First-principles data

| compound | case | functional | remark | ⁷¹Ga quadrupole coupling constant (C_Q) [MHz] |
|---|---|---|---|---|
| amorphous GaZnO_x (Ga/Zn = 5/1) | Ga atom (bonded to 4 O at 1.83 to 1.88 Å), defect-free, melt-quenched sample 5 | LAK on r2SCAN geometries | such values missed their lab check; a learned potential made the glass | -7.5 |
| amorphous InGaO_x (In/Ga = 1/5) | Ga atom (bonded to 4 O at 1.80 to 1.86 Å), defect-free, melt-quenched sample 4 | r2SCAN with semicore states | such values missed their lab check; a learned potential made the glass | -22.3 |
| amorphous GaZnO_x (Ga/Zn = 2/1) | Ga atom (bonded to 4 O at 1.78 to 1.92 Å), defect-free, melt-quenched sample 6 | r2SCAN with semicore states | such values missed their lab check; a learned potential made the glass | -32.4 |